{"formula": "(10-12)-oriented hexagonal Sc2SbP surface", "sg": "#194", "xc": "r²SCAN", "work function [eV]": 3.2}
{"formula": "(12-1)-oriented triclinic intermetallic Ag4Zn3Al2 surface", "sg": "#2", "xc": "r²SCAN", "work function [eV]": 4.6}